Calculated properties

| Formula | Case | Method | Remark | Lower limit of log10 of the uptake rate on Cu(111) over that on bare Al2O3 (150 °C) | Lower limit of log10 of the uptake rate on Cu(111) over that on bare Al2O3 (250 °C) | Lower limit of log10 of the uptake rate on Cu(111) over that on bare Al2O3 (350 °C) | Upper limit of log10 of the uptake rate on Cu(111) over that on bare Al2O3 (150 °C) | Upper limit of log10 of the uptake rate on Cu(111) over that on bare Al2O3 (250 °C) | Upper limit of log10 of the uptake rate on Cu(111) over that on bare Al2O3 (350 °C) |
|---|---|---|---|---|---|---|---|---|---|
| bare Cu(111) versus bare amorphous Al2O3 | initial uptake of methoxo(methyl)bis(methylcyclopentadienyl)hafnium with no inhibitor, precursor gas at 10 Pa | transition-state theory on optB88-vdW//r²SCAN+rVV10 (no better than guessing on published processes) | r2SCAN+rVV10 missed its lab check on sticking probabilities; first steps on ideal surfaces, not a film's selectivity; one patch of a glass that a learned potential made; the limits are for a further step that takes 1 s or no time; this approach missed its lab check on selectivity; uptake on Cu(111) may be too high; uptake on bare Al2O3 may be too high | -10.3 | -9.7 | -9.3 | -2.1 | -3.1 | -3.7 |